DFT results

Calculations on ordered Mg0.75Hg0.25Te (space group P-43m) with r2SCAN+rVV10 yield an energy of the cheapest swap of two unlike atoms of -0.02 eV. With r2SCAN, we obtain for antiperovskite Mg3AsN an energy of the cheapest swap of two unlike atoms of 7.41 eV.